{"formula": "NbWSe2Te2", "sg": "P3m1", "case": "As substituting for Se (next to 3 Nb), 25% As", "xc": "rev-vdW-DF2", "remark": "doubtful: the average over energy may be far from the value at the Fermi level itself, and can even change the other way", "N(E) within ~0.4 eV of EF [states/eV per atom]": 0.485}
{"formula": "PtS4Ta", "case": "two-dimensional crystal", "xc": "r2SCAN meta-GGA", "remark": "doubtful", "N(E) within ~0.4 eV of EF [states/eV per atom]": 0.445}
{"formula": "PdPt3Si4", "sg": "Amm2", "xc": "WC", "N(E) within ~0.4 eV of EF [states/eV per atom]": 0.170}
{"formula": "V2NbTe6", "sg": "C2/m", "xc": "DFT (PBE)", "N(E) within ~0.4 eV of EF [states/eV per atom]": 0.534}
{"formula": "nickeline (nickel arsenide)", "xc": "revPBE", "N(E) within ~0.4 eV of EF [states/eV per atom]": 0.618}
{"formula": "AsBrW", "sg": "Pm", "xc": "rev-vdW-DF2", "N(E) within ~0.4 eV of EF [states/eV per atom]": 0.457}
{"formula": "Ag3Li", "sg": "I4/mmm", "xc": "DFT (PBEsol)", "N(E) within ~0.4 eV of EF [states/eV per atom]": 0.279}
{"formula": "AlMg4Sb", "sg": "R-3m", "case": "neutral Sb antisite on the Mg site (Sb_Mg) (10-fold site), simulation box of 24 atoms", "xc": "DFT (PBEsol)", "remark": "doubtful", "N(E) within ~0.4 eV of EF [states/eV per atom]": 0.267}
{"formula": "ordered Hf0.5Ti0.5SiGe", "sg": "P2", "xc": "DFT (PBE)", "N(E) within ~0.4 eV of EF [states/eV per atom]": 0.348}
{"formula": "Pt3PdSi2", "sg": "C222", "case": "neutral Pt vacancy (site 2 of 3), 24-atom cell", "xc": "TPSS", "N(E) within ~0.4 eV of EF [states/eV per atom]": 0.343}
{"formula": "L12 MnNi3", "sg": "Pm-3m", "case": "neutral Ni-on-Mn antisite, 32-atom cell", "xc": "DFT (PBE)", "N(E) within ~0.4 eV of EF [states/eV per atom]": 1.126, "spin polarization P close to the Fermi level [%]": -15.96, "total spin magnetic moment of the cell [μB]": 38, "max. atomic spin moment ms [μB]": 3.325}
{"formula": "CoRuSi", "sg": "P-62m", "case": "Sb-on-Si substitution (Sb_Si) (next to 3 Co, 6 Ru and 2 Si), 1 out of 9", "xc": "DFT (PBE)", "N(E) within ~0.4 eV of EF [states/eV per atom]": 1.069, "spin polarization P close to the Fermi level [%]": -46.16, "total spin magnetic moment of the cell [μB]": 15.44, "max. atomic spin moment ms [μB]": 1.364}
{"formula": "AuMg3", "sg": "P63/mmc", "case": "Ga-on-Au substitution (Ga_Au), 1 out of 8", "xc": "DFT (PBEsol)", "N(E) within ~0.4 eV of EF [states/eV per atom]": 0.273}
{"formula": "B1 cadmium telluride", "xc": "DFT (PBEsol)", "N(E) within ~0.4 eV of EF [states/eV per atom]": 0.364}
{"formula": "Ag7Au5In2Sn2", "sg": "I-42m", "xc": "DFT-LDA", "N(E) within ~0.4 eV of EF [states/eV per atom]": 0.305}
{"formula": "Si4TaW", "sg": "Cmmm", "xc": "RPBE", "N(E) within ~0.4 eV of EF [states/eV per atom]": 0.250}
{"formula": "ordered Sn0.375Si0.625", "sg": "P1", "case": "neutral Si antisite on the Sn site (Si_Sn) (next to 2 Si and 2 Sn), simulation box of 32 atoms", "xc": "r2SCAN meta-GGA", "N(E) within ~0.4 eV of EF [states/eV per atom]": 0.100}
{"formula": "C2GePb3", "sg": "P3m1", "xc": "r2SCAN meta-GGA", "N(E) within ~0.4 eV of EF [states/eV per atom]": 0.218}
{"formula": "Ge3Ti5", "sg": "P63/mcm", "xc": "DFT (PBEsol)", "N(E) within ~0.4 eV of EF [states/eV per atom]": 0.730}
{"formula": "CCa2P2Sc2", "sg": "P-6m2", "xc": "DFT (PBEsol)", "N(E) within ~0.4 eV of EF [states/eV per atom]": 0.253}
{"formula": "ordered Fe2Sb0.5As0.5", "sg": "P4mm", "xc": "rSCAN", "N(E) within ~0.4 eV of EF [states/eV per atom]": 0.682, "spin polarization P close to the Fermi level [%]": -38.82, "max. atomic spin moment ms [μB]": 2.740}
{"formula": "Sc2AgTiN4", "sg": "P-6m2", "case": "C substituting for N (5-fold site), 25% C", "xc": "WC", "N(E) within ~0.4 eV of EF [states/eV per atom]": 0.366}
{"formula": "CHfN3Ti3", "sg": "R3m", "xc": "r²SCAN+SOC", "N(E) within ~0.4 eV of EF [states/eV per atom]": 0.348}
{"formula": "cuprostibite (dicopper antimonide)", "xc": "optB86b-vdW", "N(E) within ~0.4 eV of EF [states/eV per atom]": 0.300}